Computed values

r2SCAN predicts that hexagonal AlGeN<sub>2</sub>Ti<sub>4</sub> (#187) has a lattice parameter a of 2.995 Å, a unit cell dimension c of 13.27 Å, a mass density of 5.142 g/cm3, a mean nearest-neighbour distance of 2.252 Å and a minimum atomic pair distance r<sub>min</sub> of 2.077 Å.
r2SCAN predicts that Cl substituting for O (site 2 of 8) in MgNb3O8 (Cm) (4.17% Cl) has a lattice parameter a of 12.79 Å, a lattice constant b of 3.934 Å, a unit cell dimension c of 6.789 Å, a mean dopant–neighbour distance over the 3 closest atoms of 2.496 Å and a volume change per atom of 2.612 %.
r2SCAN gives trigonal Bi<sub>5</sub>GePt<sub>3</sub> (#157) a lattice parameter a of 6.592 Å, a unit cell dimension c of 6.082 Å, a mass density of 12.35 g/cm3, a mean nearest-neighbour distance of 2.665 Å and a minimum atomic pair distance r<sub>min</sub> of 2.502 Å.
r2SCAN predicts that Sn3Ge3Se5Te (P1) has a lattice parameter a of 4.114 Å, a lattice constant b of 8.717 Å and a unit cell dimension c of 9.676 Å.
HSE06 gives monoclinic Al<sub>4</sub>As<sub>2</sub>GaSb<sub>3</sub> (#8) a lattice parameter a of 21.97 Å, a lattice constant b of 4.223 Å, a unit cell dimension c of 5.949 Å, a mass density of 4.330 g/cm3, a mean nearest-neighbour distance of 2.540 Å and a lattice angle β of the conventional cell of 105.7 degrees.
r2SCAN predicts that Pb4SnTe5 (Immm) has a lattice parameter a of 4.598 Å, a lattice constant b of 6.502 Å and a unit cell dimension c of 23.00 Å.
r2SCAN gives tetragonal PPd<sub>5</sub>Zn (#123) a lattice parameter a of 3.889 Å and a unit cell dimension c of 6.812 Å.
r2SCAN predicts that In at the Sn position (InSn) in D019 Ni<sub>3</sub>Sn (1/6 substitution) has a lattice parameter a of 5.252 Å, a unit cell dimension c of 4.200 Å, a mean dopant–neighbour distance over the 12 closest atoms of 2.639 Å and a volume change per atom of 0.060 %.
PBEsol gives tetragonal Fe<sub>5</sub>V<sub>2</sub> (#139) a lattice parameter a of 2.851 Å, a unit cell dimension c of 19.52 Å, a mass density of 7.977 g/cm3, a mean nearest-neighbour distance of 2.423 Å and a mean V–neighbor distance (8 nearest neighbors) of 2.484 Å.
r2SCAN predicts that P at the N position (PN) (next to 3 Sc and 3 Zr) in rhombohedral N<sub>8</sub>Sc<sub>5</sub>Zr<sub>3</sub> (#166) (1/16 substitution) has a lattice parameter a of 6.494 Å, a unit cell dimension c of 15.89 Å, a mean dopant–neighbour distance over the 6 closest atoms of 2.414 Å and a volume change per atom of 3.573 %.
r2SCAN predicts that Pt at the Cu position (PtCu) in stannite Cu<sub>2</sub>GeSe<sub>4</sub>Zn (1/8 substitution) has a lattice parameter a of 5.577 Å, a unit cell dimension c of 11.31 Å, a mean dopant–neighbour distance over the 4 closest atoms of 2.455 Å and a volume change per atom of 0.993 %.
r2SCAN gives Al substituting for Ni in CaNi2Cu4 (I4/mmm) (1 in 8) a lattice parameter a of 6.260 Å, a unit cell dimension c of 4.805 Å, a mean dopant–neighbour distance over the 10 closest atoms of 2.564 Å and a volume change per atom of 1.301 %.
r2SCAN gives tetragonal CuNb<sub>2</sub>Sb<sub>3</sub> (#115) a lattice parameter a of 3.764 Å, a unit cell dimension c of 8.394 Å, a mass density of 8.581 g/cm3, a mean nearest-neighbour distance of 2.791 Å and a mean Nb–neighbor distance (9 nearest neighbors) of 2.882 Å.
r2SCAN predicts that Re at the Au position (ReAu) in auricupride (AuCu<sub>3</sub>) (1/8 substitution) has a lattice parameter a of 3.726 Å, a mean dopant–neighbour distance over the 12 closest atoms of 2.594 Å and a volume change per atom of -0.828 %.
HSE06 gives monoclinic AgSSeY (#4) a lattice parameter a of 4.186 Å, a lattice constant b of 6.666 Å, a unit cell dimension c of 6.668 Å, a mass density of 5.496 g/cm3, a mean nearest-neighbour distance of 2.668 Å and a lattice angle β of the conventional cell of 91.14 degrees.
HSE06 predicts that tetragonal C<sub>2</sub>GeSn (#115) has a lattice parameter a of 3.383 Å, a unit cell dimension c of 9.642 Å, a mass density of 6.480 g/cm3, a mean nearest-neighbour distance of 2.060 Å and a mean Sn–neighbor distance (4 nearest neighbors) of 2.143 Å.
r2SCAN gives tetragonal AuNb<sub>7</sub> (#123) a lattice parameter a of 6.521 Å and a unit cell dimension c of 3.369 Å.
r2SCAN predicts that trigonal CoFeNi<sub>2</sub> (#164) has a lattice parameter a of 2.488 Å and a unit cell dimension c of 8.127 Å.
r2SCAN+D3(BJ) gives a 2D form of orthorhombic Br<sub>6</sub>CaTh (#51) (thickness 1 layer) a lattice parameter a of 4.201 Å and a lattice constant b of 9.103 Å.
r2SCAN gives hexagonal Co<sub>3</sub>GaSc<sub>2</sub> (#194) a lattice parameter a of 4.937 Å, a unit cell dimension c of 8.263 Å, a mass density of 6.407 g/cm3, a mean nearest-neighbour distance of 2.575 Å and a minimum atomic pair distance r<sub>min</sub> of 2.379 Å.
PBEsol gives antifluorite Li<sub>2</sub>S a lattice parameter a of 5.655 Å, a mass density of 1.688 g/cm3, a mean nearest-neighbour distance of 2.449 Å and a minimum atomic pair distance r<sub>min</sub> of 2.449 Å. In the lab, Li2S (Fm-3m) shows a = 5.708 Å (antifluorite) and a density of 1.64 g/cm³.
r2SCAN predicts that Fe substituting for In (site 3 of 3) in Pt3In2 (P63/mmc) (1 in 16) has a lattice parameter a of 5.594 Å, a unit cell dimension c of 13.83 Å, a mean dopant–neighbour distance over the 9 closest atoms of 2.761 Å and a volume change per atom of -0.658 %.
HSE06 predicts that Bi at the Se position (BiSe) in orthorhombic Cd<sub>2</sub>MgSSe<sub>2</sub> (#36) (1/12 substitution) has a lattice parameter a of 12.76 Å, a lattice constant b of 7.376 Å, a unit cell dimension c of 6.956 Å, a mean dopant–neighbour distance over the 4 closest atoms of 2.869 Å and a volume change per atom of 1.819 %.
r2SCAN predicts that Y at the Sr position (YSr) in tetragonal CuO<sub>2</sub>Sr (1/8 substitution) has a lattice parameter a of 3.917 Å, a unit cell dimension c of 3.384 Å, a mean dopant–neighbour distance over the 8 closest atoms of 2.436 Å and a volume change per atom of -1.339 %.